DFT-r2SCAN gives a neutral S vacancy (VS) (site 1 of 4) in In5S7 (#12) (36-atom cell, S-rich) a defect formation energy of 2.11 eV.

MS-PBEl gives the neutral N interstitial (N_{i}) in TiTaAl4 (#63) (36-atom cell) a D(E) averaged from about 0.4 eV below to about 0.4 eV above EF of 0.442 states/eV per atom.

r2SCAN+rVV10 predicts that a Sc-on-vanadium substitution (Sc_{V}) in Li3VOF5 (#1) (1 in 4) (remark: doubtful: it includes the strain energy of another functional's geometry) has a ΔE_sub of -1.05 eV.

DFT-HSE06 gives Ti substituting for Zr (8-fold site) in Zr3GeO8 (I-42m) (1 in 12) a calculated max. energy gap near EF of 4.122 eV and a calculated energy separation between the highest filled and lowest empty states of 4.122 eV.

DFT-HSE06 gives an Ir-on-Mg substitution (IrMg) in chalcopyrite magnesium silicon diphosphide (1 in 10) (remark: doubtful: it includes the strain energy of another functional's geometry) a ΔE_sub of 2.00 eV.

DFT-HSE06 predicts that NaCl-type cadmium(II) selenide has a calculated max. energy gap near EF of 0.285 eV and a calculated energy separation between the highest filled and lowest empty states of 0.285 eV. In the lab, CdSe (wurtzite, P63mc) shows a band gap of 1.73 eV (at Γ).

DFT-HSE06 predicts that BaHfAu2Ga2 (11-20) (#187) (6.7 Å film) (remark: doubtful: it includes the strain energy of another functional's geometry) has an E_surf of 1.18 J/m^2.

HSE12 predicts that the (11-20) surface of Al5P2As2Sb (R3m) (4.0 Å film) has a calculated electronic band gap of 2.86 eV.

DFT (LDA) gives InAt3 (C2/m) an average electron effective mass of 0.14 m_e.

DFT-HSE06 predicts that KNa2P (#225) has a calculated min. direct gap of 1.716 eV.

vdW-DF gives ordered Cs0.5K0.5InF3 (#146) an average electron effective mass of 0.76 m_e.

PBEsol+SOC predicts that FePt2Ni (#119) has a magnetic moment of 1.05 μB/atom.